Calculated properties

Calculations on the (Cl_{O} + Cl_{O}) complex in sapphire (aluminium oxide) (charge +1, spin 1/2, about C1 symmetry, nucleus: Al with 3 O at 1.78 to 1.80 Å, part of the defect and with the most spin) with r²SCAN on HSE06 geometries (remark: this charge is never the stable one; the isotropic part lacks core polarization) yield a ²⁷Al isotropic hyperfine coupling constant of 1094 MHz and a b(²⁷Al) = (A_∥ − A_iso)/2 of 39.9 MHz.

Calculations on the (Be_{Al} + Si_{Al}) complex in wurtzite aluminum nitride (P63mc) (charge +1, spin 1/2, about Cs symmetry, nucleus: Al with 4 N at 1.89 to 1.90 Å, 2.84 Å from the atom with the most spin) with HSE06 (remark: the isotropic part lacks core polarization) yield a ²⁷Al isotropic hyperfine coupling constant of 6.60 MHz and a b(²⁷Al) = (A_∥ − A_iso)/2 of 0.40 MHz.